{"formula": "WO3", "sg": "P-421m", "xc": "DFT (PBEsol)", "remark": "doubtful: it includes the strain energy of another functional's geometry", "energy relative to the P4/ncc structure [meV/atom]": -2.81}